formula, symmetry, theory, remark, volume [Å³ per atom]
K2NaFeBr6, Fm-3m, HSE06, not the ground state, 31.6